Q: What does r²SCAN+rVV10 give for BaCaW2O8 (space group I-4m2)?
A: The electron effective mass m* is 1.07 m0.

Task: estimate the DFT (LDA) result for Be4S3O (space group Cm).
Answer: electron effective mass m* 0.73 m0

Q: What does DFT-r2SCAN give for tetragonal Rh2Hf2AsP (space group P-4m2, #115)?
A: The electron effective mass m* is 0.35 m0.

Q: What does DFT-PBEsol give for monoclinic K3CuAg2C6 (potassium copper silver carbide) (space group C2/m, #12) (remark: doubtful: it relaxed to a cell whose proportions differ from the given one's by over 8%)?
A: The electron effective mass m* is 0.54 m0.

Q: What does DFT-r2SCAN give for Cd2GeSiP4 (space group I-4)?
A: The electron effective mass m* is 0.26 m0.

Task: estimate the DFT-r2SCAN result for cubic K3TlBr4 (potassium thallium bromide) (space group Pm-3m, #221).
Answer: electron effective mass m* 0.41 m0

Task: estimate the DFT-PBEsol result for triclinic Zn6S2Te3Se (space group P1, #1).
Answer: electron effective mass m* 0.11 m0

Task: estimate the PBEsol+U+D3(BJ) result for rhombohedral Li2HfBr6 (lithium hafnium bromide) (space group R-3, #148) (remark: doubtful).
Answer: electron effective mass m* 2.09 m0

Task: estimate the DFT-PBEsol result for rhombohedral MgPbSeTe (space group R3m, #160).
Answer: electron effective mass m* 0.22 m0

Q: What does MS1 give for tetragonal Ca4RbP2As (space group P4/mmm, #123)?
A: The electron effective mass m* is 0.49 m0.

Task: estimate the SOGGA result for tetragonal Zn2BeS2Se (space group I-4m2, #119).
Answer: electron effective mass m* 0.19 m0

Q: What does WC give for cubic Cs3OI (space group Pm-3m, #221)?
A: The electron effective mass m* is 0.31 m0.

Task: estimate the DFT-PBEsol result for GaAl2As2Sb (space group Pm).
Answer: electron effective mass m* 0.20 m0

Q: What does DFT-r2SCAN give for orthorhombic Cd2Hg2ZnSe5 (cadmium mercury zinc selenide) (space group Imm2, #44)?
A: The electron effective mass m* is 0.04 m0.

Task: estimate the DFT-PBEsol result for tetragonal AlAgSiSe4 (space group I-4, #82).
Answer: electron effective mass m* 0.20 m0

Q: What does DFT-r2SCAN give for Sc2GeO5 (space group Cmc21)?
A: The electron effective mass m* is 0.67 m0.

Q: What does DFT-PBEsol give for orthorhombic SrBi2S4 (strontium bismuth sulfide) (space group Cmcm, #63)?
A: The electron effective mass m* is 0.22 m0.

Q: What does DFT (LDA) give for rhombohedral SrNaSeCl (space group R3m, #160)?
A: The electron effective mass m* is 0.31 m0.

Q: What does DFT-r2SCAN give for orthorhombic Al5Sb3Se3 (space group Pmm2, #25)?
A: The electron effective mass m* is 0.25 m0.

Q: What does DFT-r2SCAN give for monoclinic LuInSe2 (lutetium indium selenide) (space group Cm, #8) (remark: doubtful)?
A: The electron effective mass m* is 0.41 m0.

Task: estimate the DFT-r2SCAN result for monoclinic BaAsBS4 (space group C2/m, #12).
Answer: electron effective mass m* 0.70 m0

Task: estimate the mBEEF result for orthorhombic Al3Ir3Ti2HfMg3 (space group Imm2, #44) (remark: doubtful).
Answer: electron effective mass m* 1.70 m0

Q: What does DFT-PBEsol give for K2MgCdSb2 (space group P-4m2)?
A: The electron effective mass m* is 0.12 m0.

Task: estimate the GLLB-SC result for trigonal BaSr2Bi2 intermetallic (space group P-3m1, #164).
Answer: electron effective mass m* 0.42 m0